We ran r2SCAN on zinc tin nitride [P3m1, trigonal] and found that its hydrogenic donor binding energy is 2.6 meV, its donor Bohr radius is 106.9 Å and its static permittivity εs in the screened Coulomb potential of a point charge is 26.5.